DFT results

Zn₂SnO₄ (P₄₁₂₂) doped with Cl on 1.56% of the O sites (7.7×10²⁰ cm⁻³), periodic array of neutral dopants, site beside 3 Zn and 1 Sn, at the undoped r2SCAN lattice, no spin-orbit coupling
functional: TASK on r2SCAN geometries
remark: the same calculation in HSE06 missed its lab check
optical effective mass along c (undoped host with as many electrons in rigid bands): 0.421 m_e
optical effective mass perpendicular to c (undoped host with as many electrons in rigid bands): 0.414 m_e

tetragonal IrO₂ (iridium oxide) in P4₂/mnm, vacancy-assisted Rh migration, on Ir's site, paired with a vacancy of Ir
functional: PBEsol on r2SCAN geometries
remark: not checked against measurements; activation energies built on it missed their lab check
migration barrier (along [1-10]): 4.51 eV
upper bound on the migration barrier (within the (001) plane): 4.63 eV
upper bound on the migration barrier (in all three dimensions): 4.75 eV
top of the highest hop in which the guest moves (above the lowest guest-vacancy pair): 4.10 eV

TiI₄ adsorbed on the clean m-ZrO₂(1̄11) surface, coverage 0.75 per nm², intact
functional: r2SCAN+rVV10
remark: not checked against measurements; at best metastable, as a reacted form is lower in r2SCAN+rVV10
adsorption energy (negative if bound): -3.21 eV

orthorhombic Si₂CN₄ in Aea2, Se atom occupying a N lattice site (Se_N), on the 8b site with 1 C neighbours at a mean 1.21 Å, with the pure elements as reservoirs
functional: HSE
remark: not checked against measurements
formation energy with Fermi level in mid gap: 3.10 eV
most stable charge with Fermi level in mid gap: 0.00 e
formation energy with Fermi level at valence band top (charge +1): 0.54 eV
formation energy with Fermi level at valence band top (charge 0): 3.10 eV
formation energy with Fermi level at valence band top (charge -1): 6.73 eV

gas-phase ligand-exchange reaction SiHCl₃ + SiH₄ → SiH₂Cl₂ + SiH₃Cl
functional: transition-state theory with Eckart tunneling on PW6B95-D3(BJ)//ωB97X-D3(BJ)
remark: not checked against measurements
log10 of the rate constant in cm³ molecule⁻¹ s⁻¹ (100 °C, high-pressure limit): -38.0
log10 of the rate constant in cm³ molecule⁻¹ s⁻¹ (200 °C, high-pressure limit): -32.7
log10 of the rate constant in cm³ molecule⁻¹ s⁻¹ (300 °C, high-pressure limit): -29.1
log10 of the rate constant in cm³ molecule⁻¹ s⁻¹ (400 °C, high-pressure limit): -26.6

amorphous SiO2 with 4.1 OH per nm², Hf atom (in C12H28HfO4; bonded to 4 O, and to O of the surface) of reacted Hf(OiPr)4 (split into C9H21HfO3 (on O) and C3H7O (on Si)), coverage 0.34 per nm²
functional: PBEsol ΔSCF on r2SCAN+rVV10 geometries
remark: its lab check passed, but had no case like this; one small patch, and a learned potential made the glass; the surface is metastable, as it has a lower form; its calibration, in a metal, may not carry over; other products may be lower; less sure for a transition metal in a compound
core-level Hf 4f7/2 binding energy (from the vacuum level of the adsorbate-free surface, calibrated to one measured line): 20.94 eV

interstitial H near the interface of amorphous HfO2 on amorphous In2O3, 2.3 Å into the amorphous In2O3 from interface 1, bonded to 1 O at charge +1, bonded to 2 In at charge -1
functional: r²SCAN
remark: one site in one model; shallow levels aren't counted; includes a wider rearrangement of the stack
stable charge across the gap of amorphous In2O3: 1 e

β-ZrF4(-111), reaction ZrI2* + F* + HI(g) → ZrI3* + HF(g) at a top Zr atom (originally bonded to 6 F), 1.80 nm² cell
functional: HSE06-D3(BJ)//r2SCAN+rVV10
remark: not checked against measurements
reaction energy of the ligand's uptake: 0.32 eV

amorphous indium zinc oxide with an atomic In:Zn ratio of 1:5, Zn atom (bonded to 4 O; 3.21 Å from the defect) at an O vacancy (charge 0; the missing O was bonded to 2 In and 2 Zn; nearest metals In at 1.7 Å, Zn at 1.9 Å, Zn at 2.1 Å, In at 2.9 Å and Zn at 3.2 Å)
functional: LAK on r2SCAN geometries
remark: such values missed their lab check; a learned potential made the glass; it may ionize in a larger cell
quadrupole coupling C_Q of ⁶⁷Zn: 16.6 MHz

TiO₂ in the rutile structure with Ti partially replaced by Zn and W (1 and 1, respectively, in 16 formula units), lowest arrangement found, stress-free, space group Fmm2, the ideal rutile cell's axes a ≤ b
functional: PBEsol on r2SCAN+rVV10 geometries
remark: not checked against measurements
mean Born effective charge of Ti along a: 6.21 e
mean Born effective charge of Ti along b: 6.21 e
mean Born effective charge of Ti along c: 7.46 e
mean Born effective charge of W along a: 8.73 e
mean Born effective charge of W along b: 8.73 e
mean Born effective charge of W along c: 8.55 e

phosphorus at a Σ7 (321)[1̄11] symmetrical tilt grain boundary in face-centered cubic iridium, substituting for Ir, 3.62 solute atoms per nm²
functional: PBEsol+SOC + Landauer transport
remark: the same calculation in r2SCAN missed its lab check on pure metals' clean boundaries; the solute changed the boundary's structure; may not be converged
specific resistance added to the clean boundary's: 0.056 fΩ m²
specific resistance: 0.799 fΩ m²
mean electron reflection probability: 60.4 %
Landauer conductance per area: 0.7559 ×10¹⁵ S/m²

a-InGaZnO (In:Ga:Zn = 1:3:6), Zn atom (bonded to 4 O; 3.79 Å from the defect) at an O vacancy holding one H (charge -1; as H on metal; the missing O was bonded to 2 Ga and 2 Zn; nearest metals Zn at 1.8 Å, Zn at 2.2 Å, Ga at 2.7 Å, Ga at 3.1 Å and Ga at 3.4 Å)
functional: HSE06 on r2SCAN geometries
remark: such values missed their lab check; a learned potential made the glass; it may ionize in a larger cell; metals trap two of the electrons, and in HSE06 such forms are almost never as stable as charge +1; the sign means little, as η is near 1
quadrupole coupling C_Q of ⁶⁷Zn: 20.8 MHz

trigonal Cu-Al compound Cu₂Al₃ in P3̄m1, free-standing (0001) nanofilm (thickness 1 nm), 10 atomic layers, both faces Al-terminated and cut 0.95 Å above the next Cu layer, 300 K, current along [11-20]
functional: PBEsol on rescaled r2SCAN geometries
remark: not checked against measurements
ballistic conductance per width: 10.5 G₀/nm
ballistic conductance per cross-sectional area: 0.814 ×10¹⁵ S/m²
ratio to the bulk's ballistic conductance per area: 1.40
ratio to the bulk's conductivity (at the same constant relaxation time): 1.18

4H-SiC(0001), with one H on each top Si atom, etch step (*C)3Si• + CF4(g) → (*C)3SiF + CF3(g) (the dangling bond taking F from CF4), 0.98 nm² cell
functional: r2SCAN+rVV10
remark: not checked against measurements; on the hexagonally stacked one of this polytype's two terraces
adsorption energy before reaction (negative if bound): -0.14 eV
reaction energy (from the separated reactants to the separated products): -1.12 eV
reaction energy (from the separated reactants to the adsorbed products, before desorption): -1.30 eV
desorption energy of the gaseous product: 0.18 eV

cubic ordered Mg₀.₇₅Cd₀.₂₅Te in P4̄3m, P atom occupying a Cd lattice site (P_Cd), an ordered alloy, with the pure elements as reservoirs
functional: rev-vdW-DF2 with HSE06 band edges
remark: not checked against measurements
formation energy with Fermi level in mid gap: 2.62 eV
most stable charge with Fermi level in mid gap: 1 e

uncovered (110) face of tantalum, Cl atom (in ClSi; bonded to Si) of reacted Si2Cl6 (split into ClSi (on Ta), 5 × Cl (on Ta) and Si (on Ta)), coverage 0.81 per nm²
functional: RPBE ΔSCF on r2SCAN+rVV10 geometries
remark: not checked against measurements; other products may be lower
core-level Cl 2p3/2 binding-energy shift (relative to Cl bonded to Si in gaseous Si2Cl6, after adding the adsorbate-free surface's work function): -2.88 eV